## orthorhombic AgNi$_{2}$Au$_{2}$Sn in #44
r2SCAN+rVV10 results
remark: doubtful: the cell and its end members may not have kept one structure
energy of mixing ΔE$_{mix}$ (reference states: AgNi$_{4}$Sn and AgAu$_{4}$Sn, both in space group F$\bar{4}$3m): 39.34 meV per atom